Formula; Symmetry; Case; Method; Result
CaMg4Y; P-6m2; +0.8% biaxial strain in the (0001) plane; GGA-PBE; density of states within about 0.4 eV of the Fermi level 0.833 states/eV per atom
W2Mo3; C2/m; -; r²SCAN; "shortest distance from Mo to its first shell of neighbours 2.735 Å; longest distance from Mo to its first shell of neighbours 2.742 Å"
Co5Ag6Ir; P3m1; -; PET-OMat-S (machine-learned potential); volume 14.7 Å³ per atom
Ag3Cu2NiSn2; Pmm2; -1% biaxial strain in the (010) plane; GGA-PBEsol; theoretical band gap 0.00 eV